freestanding (001)-oriented monoclinic ZrO2 (P21/c) thin film with a thickness of 6 cation layers, 2×1 cell, bare, doped with 1 Ti for Zr per 54 Å² cell, dopants in the middle layers
functional: one-shot HSE06 on r²SCAN+rVV10 orbitals and geometries
remark: not checked against measurements
dopant solution energy (rutile TiO2 consumed, monoclinic ZrO2 formed): 0.295 eV per Ti